DFT results

With r2SCAN meta-GGA, we obtain for TiTaSn (I4/mmm) an absorption of a small sphere in water (400 to 700 nm) of 14 μm²/μm³ and an absorption of a small sphere in water (700 to 1350 nm) of 5.3 μm²/μm³.
Calculations on LaRhAs (P63/mmc) with r2SCAN meta-GGA yield an electrons per atom (filled shells, La 5d) of 2.0, a band centre from the Fermi level (filled shells, La 5d) of -2.44 eV, an electrons per atom (filled shells, La 4f) of 0.2, a band centre from the Fermi level (filled shells, La 4f) of -1.53 eV, an electrons per atom (filled shells, Rh 4d) of 8.4 and a band centre from the Fermi level (filled shells, Rh 4d) of -2.16 eV.